Computed values

formula	space group	case	functional	result
Sn₇Ge₃PbSi	P3m1, No. 156	pressure: 1.5 GPa	HSE06	calculated band gap 0.00 eV
V4ZnAlN2	P-6m2	-	PBEsol	compression modulus 187 GPa
Ag2Zn3	R-3m	-	PBEsol	compression modulus 111 GPa
Zr2Al	I4/mcm	-	PET-OMat-S (machine-learned potential)	volume per atom 21.0 Å^3/atom